| Crystal | Symmetry | System | Functional | Electron affinity [eV] |
|---|---|---|---|---|
| monoclinic Bi₂RuO₆ | C2/m | (001) facet, terminated by Bi over O, from the bulk band edges | HSE06 | 4.2 |
| monoclinic Ca₃La₂Si₄ | P2₁/c | (111̄) facet, terminated by half a plane of Ca over La, from the bulk band edges | HSE06 | 2.1 |